DFT results

orthorhombic TiSi$_2$O$_6$ in Fdd2 was studied in DFT (r2SCAN), where its r2SCAN high-frequency relative permittivity equals 2.45. Experiment gives HfO2 (phase not stated) an electronic permittivity of 4 (from refractive index squared). Within DFT (r2SCAN), monoclinic HfO2 in P21/c is found to have a r2SCAN high-frequency relative permittivity of 4.54. monoclinic LiBF$_4$ in Cc was studied in DFT (r2SCAN), where its r2SCAN high-frequency relative permittivity equals 1.59. Within DFT (r2SCAN), tetragonal AlKSiS$_4$ in I$\bar{4}$ is found to have a r2SCAN high-frequency relative permittivity of 3.47. TlSe-type InTlTe$_2$ was studied in DFT (r2SCAN), where its r2SCAN high-frequency relative permittivity equals 11.22. Within DFT (r2SCAN), β-Ge3N4 in P63/m is found to have a r2SCAN high-frequency relative permittivity of 4.77. Within DFT (r2SCAN), CsB2F7 in P1 is found to have a r2SCAN high-frequency relative permittivity of 1.76. FrAs4O6Cl in P6/mmm was studied in DFT (r2SCAN), where its r2SCAN high-frequency relative permittivity equals 3.49. hexagonal CsSb$_4$O$_6$Cl in P6/mmm was studied in DFT (r2SCAN), where its r2SCAN high-frequency relative permittivity equals 3.56. orthorhombic K$_2$Se$_3$ in Pnma was studied in DFT (r2SCAN), where its r2SCAN high-frequency relative permittivity equals 5.17. orthorhombic Si$_2$N$_3$H in Cmc2$_1$ was studied in DFT (r2SCAN), where its r2SCAN high-frequency relative permittivity equals 3.60. MgCd(N3)4 in I-4 was studied in DFT (r2SCAN), where its r2SCAN high-frequency relative permittivity equals 1.53. Experiment gives CsI (Pm-3m) an electronic permittivity of 3 (mid-infrared, as embedding medium). B2 CsI was studied in DFT (r2SCAN), where its r2SCAN high-frequency relative permittivity equals 3.24. Within DFT (r2SCAN), monoclinic Be$_5$B$_2$F$_{16}$ in C2 is found to have a r2SCAN high-frequency relative permittivity of 1.79. Within DFT (r2SCAN), trigonal Sr$_3$TeS$_2$ in P$\bar{3}$m1 is found to have a r2SCAN high-frequency relative permittivity of 4.73. demicheleite-(I) (BiSI) was studied in DFT (r2SCAN), where its r2SCAN high-frequency relative permittivity equals 8.39. Within DFT (r2SCAN), Y(BH4)Br2 in Imm2 is found to have a r2SCAN high-frequency relative permittivity of 3.33. tetragonal BeZnMg$_2$S$_4$ in I$\bar{4}$ was studied in DFT (r2SCAN), where its r2SCAN high-frequency relative permittivity equals 4.44. Within DFT (r2SCAN), SrCuScSe3 in P21/m is found to have a r2SCAN high-frequency relative permittivity of 7.39. NaLu2PS2 in R-3m was studied in DFT (r2SCAN), where its r2SCAN high-frequency relative permittivity equals 7.08. tetragonal ordered LiIn$_{0.5}$Al$_{0.5}$S$_2$ in I$\bar{4}$ was studied in DFT (r2SCAN), where its r2SCAN high-frequency relative permittivity equals 4.35. Within DFT (r2SCAN), monoclinic BeLiF$_3$ in P2$_1$/c is found to have a r2SCAN high-frequency relative permittivity of 1.92. RbBaAuC4 in R3m was studied in DFT (r2SCAN), where its r2SCAN high-frequency relative permittivity equals 2.92. trigonal ScKP$_2$O$_7$ in P312 was studied in DFT (r2SCAN), where its r2SCAN high-frequency relative permittivity equals 2.73. rhombohedral HgK$_4$As$_2$ in R$\bar{3}$m was studied in DFT (r2SCAN), where its r2SCAN high-frequency relative permittivity equals 4.73. vacancy-ordered double perovskite Cs$_2$TeI$_6$ was studied in DFT (r2SCAN), where its r2SCAN high-frequency relative permittivity equals 5.22. Within DFT (r2SCAN), cubic ordered RbBa$_{0.5}$Ca$_{0.5}$Br$_3$ in Fm$\bar{3}$m is found to have a r2SCAN high-frequency relative permittivity of 2.64. Within DFT (r2SCAN), orthorhombic Sr$_2$BaCl$_6$ in Immm is found to have a r2SCAN high-frequency relative permittivity of 2.80. Within DFT (r2SCAN), cubic CsSnCl3 in Pm-3m is found to have a r2SCAN high-frequency relative permittivity of 5.20. orthorhombic PbCsBr$_3$ in Cmcm was studied in DFT (r2SCAN), where its r2SCAN high-frequency relative permittivity equals 3.94. rhombohedral Al$_2$MgS$_4$ in R3m was studied in DFT (r2SCAN), where its r2SCAN high-frequency relative permittivity equals 5.35. monoclinic Tc$_3$Li$_5$O$_{13}$ in P2$_1$ was studied in DFT (r2SCAN), where its r2SCAN high-frequency relative permittivity equals 3.10.